Within r2SCAN, a pair made of substitutional lanthanum on the hafnium site and substitutional magnesium on the hafnium site in monoclinic HfO2 (remark: the host may rearrange around La_Hf–Mg_Hf(0); the host may rearrange around La_Hf–Mg_Hf(-1)) is found to have a transition level above valence band (0/-1) of 0.20 eV.
Within HSE06, LaIBrF (R3m) is found to have a calculated layer band gap of 4.05 eV.
Within HSE06, a pair made of substitutional boron on the beryllium site and substitutional lithium on the beryllium site in bromellite (BeO) is found to have a binding energy (positive if they attract) (Fermi level at the valence band's top) of 0.17 eV, a binding energy (positive if they attract) (Fermi level at mid-gap) of 0.83 eV and a binding energy (positive if they attract) (between neutral defects) of 8.04 eV.
Substitutional zirconium on the yttrium site in CuSe2Y (C2/m) was studied in r²SCAN with HSE06 band edges, where its unpaired electrons (charge +1) equals 0.00, its unpaired electrons (charge 0) equals 1 and its unpaired electrons (charge -1) equals 2.
CCoLa2 (Immm) was studied in r²SCAN+rVV10, where its calculated band gap equals 0.0 eV.
zeta-Cu10Sn3(10-10) surface (P63/m) (2 Cu termination above Cu5Sn) was studied in r2SCAN, where its outer atoms move out from slab middle (Cu) equals -0.25 Å.
Hydrogen in an interstitial position in BiInTe2 (R3m) (in the growth environment that most promotes this defect) was studied in r²SCAN+rVV10 with HSE06 band edges (remark: The perfect crystal gains by a distortion that a defect or a carrier set off in another calculation, so it is probably unstable at 0 K, and these numbers are for the undistorted form), where its formation energy with Fermi level at valence band top (charge +1) equals 1.62 eV, its formation energy with Fermi level at valence band top (charge 0) equals 0.96 eV and its formation energy with Fermi level at valence band top (charge -1) equals 0.96 eV.
A dilute Ca solute in L12 Al3Sc was studied in r2SCAN (remark: it replaces Sc; with a chemical potential of -1.92 eV for the replaced atom), where its heat of solution from its element equals -0.50 eV.